Compound; Symmetry; Case; Theory; Remark; Result; experimental value
Na2NiGeO4; P-3m1; -; GGA-PBE; -; total magnetic moment per atom 0.11 μ_B/atom; -
ZrGeO4; P-4m2; -; r²SCAN; -; computed minimum vertical band gap 1.727 eV; -
Bi2Te3; R-3m; -; PBE+D3(BJ); doubtful: the gap is so narrow that the bands may be inverted; average electron effective mass 0.09 m₀; electron mass 0.58 m_e (tetradymite, density-of-states)
orthorhombic tridymite (SiO2); C2221; -0.8% uniaxial strain along [100]; r²SCAN; -; lowest Γ-point phonon frequency excluding acoustic modes (imaginary reported as negative) 52.81 cm-1; -
Ba2TiSnO6; P4/mmm; (110) in-plane biaxial strain of -3%; GGA-PBEsol; -; "unit cell dimension a 5.711 Å; lattice parameter c 3.951 Å; mass density 6.932 g/cc; average distance from each atom to its closest neighbor 2.127 Å; minimum first-shell coordination distance d_min of Sn 1.975 Å; maximum distance from Sn to its first-shell neighbors 2.125 Å"; -
Sc2CaS4; Fd-3m; -; GGA-PBE; -; computed band-gap energy 1.96 eV; -
Nb3P; I-42m; -; PET-OMat-S (machine-learned potential); -; volume per atom 16.7 Å³/atom; -
Au2ZnSnO4; P-3m1; -; DFT-LDA; -; "mass density 9.978 g/cc; unit cell dimension a 3.155 Å; average distance from the Zn site to its 6 nearest neighbors 2.065 Å"; -
B3 AlP; -; -; GGA-PBE; without LO-TO splitting; highest optical phonon frequency at Γ 428 cm-1; zone-centre TO phonon 13.2 THz
NbMo; R-3m; -; PW91; -; density of electronic states g(E) within roughly 0.2 eV on either side of the Fermi level 0.886 states/eV per atom; -
Sn3Ge4SeTe6; Cm; -; PET-MAD-S 1.6 (machine-learned potential); -; volume per atom 29.5 Å³/atom; -
NaSH; R3m; -; PET-OMAD-S+D3(BJ) (machine-learned potential); -; volume per atom 15.5 Å³/atom; -
VNbO4; Cmmm; -; GGA-PBE; -; enthalpy of formation -2.51 eV/atom; -
Li3Mg2Bi2; C2/m; -; PET-MAD-S 1.6 (machine-learned potential); without LO-TO splitting; highest optical phonon frequency at Γ 415 cm-1; -
Fe3Co4PtPd4; Pmm2; on the lattice of Fe3Co4PtNi4; GGA-PBEsol; -; total magnetic moment per atom 1.37 μ_B/atom; -
AlB3N3Sb; Pmm2; -; PBE+D3(BJ); without LO-TO splitting; highest optical phonon frequency at Γ 1447 cm-1; -